Computed values

Task: estimate the PBE+D3(BJ) result for a neutral vacancy on the S sublattice (V_{S}) (site 2 of 3) in ordered GeS₁.₇₅Se₀.₂₅ (space group R3m) (24-atom simulation cell).
Answer: computed occupied-unoccupied gap 0.000 eV

Q: What does DFT (PBE) give for a neutral In vacancy in CuPt-ordered InGaSb2 (space group R3m) (28-atom cell)?
A: The computed occupied-unoccupied gap is 0.000 eV.

Task: estimate the DFT (PBEsol) result for a neutral vacancy on the Re sublattice (V_{Re}) in ReIrLi₂O₆ (space group R3̄) (40-atom simulation cell).
Answer: computed occupied-unoccupied gap 0.000 eV

Task: estimate the optB86b-vdW result for a P substitutional on Si (P_{Si}) (site 6 of 9) in ordered Ge₀.₂₅Si₀.₇₅ (space group P3m1) (2.78% P substitution) (remark: doubtful: the moment doesn't fit the electron count, so bands are partly filled on this k-mesh).
Answer: computed occupied-unoccupied gap 0.000 eV

Task: estimate the DFT (PBEsol) result for a neutral vacancy on the Ni sublattice (V_{Ni}) in NiNa₂O₂ (space group P3̄m1) (35-atom simulation cell) (remark: doubtful: the moment doesn't fit the electron count, so bands are partly filled on this k-mesh).
Answer: computed occupied-unoccupied gap 0.000 eV

Q: What does DFT (PBEsol) give for Bi substituting for Zn (site 5 of 7) in Zn7S4Se2Te (space group R3m) (1 in 21)?
A: The computed occupied-unoccupied gap is 0.000 eV.

Q: What does PBEsol0 give for a neutral vacancy on the Mo sublattice (V_{Mo}) in 2H-MoS₂ (+2.4% biaxial strain in the (0001) plane, 24-atom supercell) (remark: doubtful: the moment doesn't fit the electron count, so bands are partly filled on this k-mesh)?
A: The computed occupied-unoccupied gap is 0.000 eV, the cell spin magnetic moment is 1.5 Bohr magnetons and the maximum local spin moment is 0.178 Bohr magnetons.

Task: estimate the r²SCAN+D4 result for a neutral vacancy on the As sublattice (V_{As}) (site 1 of 2) in Al₃PAs₂ (space group P3m1) (54-atom simulation cell).
Answer: computed occupied-unoccupied gap 0.000 eV

Q: What does DFT-LDA give for a neutral Ge-on-Si antisite defect (Ge_{Si}) in ordered RuGe₀.₂₅Si₀.₇₅ (space group R3) (32-atom simulation cell)?
A: The computed occupied-unoccupied gap is 0.190 eV.

Q: What does DFT (r2SCAN) give for Sn2STe (space group R-3m)?
A: The computed occupied-unoccupied gap is 0.000 eV.

Q: What does DFT (PBEsol) give for SnCa₃H₂ (space group Cmcm)?
A: The computed occupied-unoccupied gap is 0.058 eV.

Q: What does mBJ give for a N substitutional on O (N_{O}) in tetragonal gamma-AlLiO₂ (12.5% N substitution)?
A: The computed occupied-unoccupied gap is 4.308 eV.

Task: estimate the DFT (PBE) result for a neutral vacancy on the Al sublattice (V_{Al}) (next to 1 As and 3 Sb) in ordered AlAs₀.₅Sb₀.₅ (space group P3m1) (36-atom simulation cell).
Answer: computed occupied-unoccupied gap 0.000 eV

Task: estimate the r²SCAN+D3(BJ) result for a neutral vacancy on the Mo sublattice (V_{Mo}) (site 1 of 2) in ordered W₀.₂₅Mo₀.₇₅Se₂ (space group P6̄m2) (36-atom simulation cell) (remark: doubtful: the moment doesn't fit the electron count, so bands are partly filled on this k-mesh).
Answer: computed occupied-unoccupied gap 0.000 eV

Q: What does SCAN give for a N substitutional on O (N_{O}) (site 1 of 9) in Ti₃SrBa₂O₉ (space group Pm) (11.1% N substitution)?
A: The computed occupied-unoccupied gap is 0.000 eV.

Q: What does PBEsol0 give for a neutral Ga vacancy in InGaN2 (space group P-4m2) (under -0.5% of biaxial strain in the (001) plane (on the ordered crystal's own axes), 32-atom cell)?
A: The computed occupied-unoccupied gap is 1.322 eV, the cell spin magnetic moment is 3 Bohr magnetons and the maximum local spin moment is 0.513 Bohr magnetons.